single Pt adatom at an A step (with a square microfacet) of Pd(111) | transition-state theory on RPBE with PBEsol's prefactor (remark: the same calculation in r2SCAN+rVV10 missed its lab check on barriers; the adatom is metastable, as it's lower once it enters or rearranges the surface; the slab's magnetism may be an artefact) | rate per path of hopping along the step's foot (25 °C): 1400 s⁻¹ | rate per path of hopping along the step's foot (100 °C): 100000 s⁻¹ | rate per path of hopping along the step's foot (250 °C): 1.4e+07 s⁻¹ | rate per path of hopping along the step's foot (400 °C): 2.1e+08 s⁻¹
single Co adatom at a densely packed step edge of Ni(100) | transition-state theory on r2SCAN+rVV10 with RPBE's prefactor (remark: this method missed its lab check on barriers) | rate per path of hopping along the step's foot (25 °C): 23000 s⁻¹ | rate per path of hopping along the step's foot (100 °C): 1.1e+06 s⁻¹ | rate per path of hopping along the step's foot (250 °C): 8.8e+07 s⁻¹ | rate per path of hopping along the step's foot (400 °C): 1e+09 s⁻¹
single Mn adatom at an A step (with a square microfacet) of Hf(0001) | transition-state theory on PBEsol (remark: the same calculation in r2SCAN+rVV10 missed its lab check on barriers; a lower route may have been missed; functionals disagree on its spin) | rate per path of hopping along the step's foot (25 °C): 91 s⁻¹ | rate per path of hopping along the step's foot (100 °C): 15000 s⁻¹ | rate per path of hopping along the step's foot (250 °C): 5.3e+06 s⁻¹ | rate per path of hopping along the step's foot (400 °C): 1.4e+08 s⁻¹
single Al adatom at an A-type step on Al(111) with Ag in every other edge site | transition-state theory on PBEsol with r2SCAN+rVV10's prefactor (remark: the same calculation in r2SCAN+rVV10 missed its lab check on barriers; the adatom is metastable, as it's lower once it enters or rearranges the surface; the added element's arrangement is assumed) | rate per path of hopping along the step's foot (25 °C): 2.3e+06 s⁻¹ | rate per path of hopping along the step's foot (100 °C): 4.4e+07 s⁻¹ | rate per path of hopping along the step's foot (250 °C): 1.3e+09 s⁻¹ | rate per path of hopping along the step's foot (400 °C): 8.8e+09 s⁻¹
lone Pt adatom on stepped Ti(0001) at the B step (triangular microfacet) | transition-state theory on RPBE with PBEsol's prefactor (remark: the same calculation in r2SCAN+rVV10 missed its lab check on barriers; only a scale, as the barrier is under 3 kT) | rate per path of hopping along the step's foot (400 °C): 9.7e+10 s⁻¹
a single Mn adatom at a B step (with a triangular microfacet) of Rh(111) | transition-state theory on r2SCAN+rVV10 with PBEsol's prefactor (remark: this method missed its lab check on barriers; the slab's magnetism may be an artefact) | rate per path of hopping along the step's foot (25 °C): 4.3e+06 s⁻¹ | rate per path of hopping along the step's foot (100 °C): 6.1e+07 s⁻¹ | rate per path of hopping along the step's foot (250 °C): 1.3e+09 s⁻¹ | rate per path of hopping along the step's foot (400 °C): 6.7e+09 s⁻¹
single Co adatom at an A step (with a square microfacet) of Zn(0001) | transition-state theory on PBEsol with r2SCAN+rVV10's prefactor (remark: the same calculation in r2SCAN+rVV10 missed its lab check on barriers; the adatom is metastable, as it's lower once it enters or rearranges the surface; only a scale, as the barrier is under 3 kT) | rate per path of hopping along the step's foot (25 °C): 9.7e+11 s⁻¹ | rate per path of hopping along the step's foot (100 °C): 1.3e+12 s⁻¹ | rate per path of hopping along the step's foot (250 °C): 1.9e+12 s⁻¹ | rate per path of hopping along the step's foot (400 °C): 2.3e+12 s⁻¹
single Au adatom at a densely packed step edge of W(110) | transition-state theory on r2SCAN+rVV10 (remark: this method missed its lab check on barriers; the slab's magnetism may be an artefact) | rate per path of hopping along the step's foot (25 °C): 1.7e+07 s⁻¹ | rate per path of hopping along the step's foot (100 °C): 1.6e+08 s⁻¹ | rate per path of hopping along the step's foot (250 °C): 2e+09 s⁻¹ | rate per path of hopping along the step's foot (400 °C): 8.1e+09 s⁻¹
lone Ni adatom on stepped Ag(111) at the B step (triangular microfacet) | transition-state theory on r2SCAN+rVV10 (remark: this method missed its lab check on barriers) | rate per path of hopping along the step's foot (25 °C): 1.2e+07 s⁻¹ | rate per path of hopping along the step's foot (100 °C): 1.4e+08 s⁻¹ | rate per path of hopping along the step's foot (250 °C): 2.2e+09 s⁻¹ | rate per path of hopping along the step's foot (400 °C): 1e+10 s⁻¹
single Cu adatom at an Co-substituted close-packed step of Cu(100), with every second edge atom replaced by Co | transition-state theory on r2SCAN+rVV10 with PBEsol's prefactor (remark: this method missed its lab check on barriers; the added element's arrangement is assumed) | rate per path of hopping along the step's foot (25 °C): 2.7e+06 s⁻¹ | rate per path of hopping along the step's foot (100 °C): 4.6e+07 s⁻¹ | rate per path of hopping along the step's foot (400 °C): 7e+09 s⁻¹
single Mo adatom at a densely packed step edge of Au(100) | transition-state theory on r2SCAN+rVV10 (remark: this method missed its lab check on barriers; the adatom is metastable, as it's lower once it enters or rearranges the surface) | rate per path of hopping along the step's foot (25 °C): 74000 s⁻¹ | rate per path of hopping along the step's foot (100 °C): 2.6e+06 s⁻¹ | rate per path of hopping along the step's foot (250 °C): 1.5e+08 s⁻¹ | rate per path of hopping along the step's foot (400 °C): 1.4e+09 s⁻¹
single Pd adatom at a densely packed step edge of V(110) | transition-state theory on PBEsol (remark: the same calculation in r2SCAN+rVV10 missed its lab check on barriers) | rate per path of hopping along the step's foot (25 °C): 1.3e+06 s⁻¹ | rate per path of hopping along the step's foot (100 °C): 2.3e+07 s⁻¹ | rate per path of hopping along the step's foot (250 °C): 6.1e+08 s⁻¹ | rate per path of hopping along the step's foot (400 °C): 3.7e+09 s⁻¹
single Zr adatom at a densely packed step edge of Ir(100) | transition-state theory on RPBE with r2SCAN+rVV10's prefactor (remark: the same calculation in r2SCAN+rVV10 missed its lab check on barriers) | rate per path of hopping along the step's foot (25 °C): 48 s⁻¹ | rate per path of hopping along the step's foot (100 °C): 7400 s⁻¹ | rate per path of hopping along the step's foot (250 °C): 2.3e+06 s⁻¹ | rate per path of hopping along the step's foot (400 °C): 5.6e+07 s⁻¹
single Mg adatom at an A step (with a square microfacet) of Re(0001) | transition-state theory on PBEsol with r2SCAN+rVV10's prefactor (remark: the same calculation in r2SCAN+rVV10 missed its lab check on barriers) | rate per path of hopping along the step's foot (25 °C): 1.7e+08 s⁻¹ | rate per path of hopping along the step's foot (100 °C): 1.4e+09 s⁻¹ | rate per path of hopping along the step's foot (250 °C): 1.4e+10 s⁻¹ | rate per path of hopping along the step's foot (400 °C): 5.2e+10 s⁻¹
a single Co adatom at an A step (with a square microfacet) of Zr(0001) | transition-state theory on r2SCAN+rVV10 with PBEsol's prefactor (remark: this method missed its lab check on barriers; functionals disagree on its spin; the slab's magnetism may be an artefact) | rate per path of hopping along the step's foot (25 °C): 0.035 s⁻¹ | rate per path of hopping along the step's foot (100 °C): 24 s⁻¹ | rate per path of hopping along the step's foot (250 °C): 39000 s⁻¹ | rate per path of hopping along the step's foot (400 °C): 2.4e+06 s⁻¹
a single Hf adatom at an A step (with a square microfacet) of Co(0001) | transition-state theory on RPBE (remark: the same calculation in r2SCAN+rVV10 missed its lab check on barriers) | rate per path of hopping along the step's foot (25 °C): 2.9e+08 s⁻¹ | rate per path of hopping along the step's foot (100 °C): 1.6e+09 s⁻¹ | rate per path of hopping along the step's foot (250 °C): 1.1e+10 s⁻¹ | rate per path of hopping along the step's foot (400 °C): 3.2e+10 s⁻¹